DFT results

Compound  Case  Theory  Bader charge of the reacting Hf atom at the transition state [e]  Bader charge of the reacting O atom at the transition state [e]  Bader charge of the reacting C atom at the transition state [e]  Bader charge of the reacting F atom at the transition state [e]
pristine monoclinic HfO2(-111)  etch step CF4(g) → CF3 (on 1 O) + F (on 1 Hf) (CF4 breaking its C-F bond), 1.31 nm² cell  r2SCAN+rVV10  2.76  -1.16  2.39  -0.63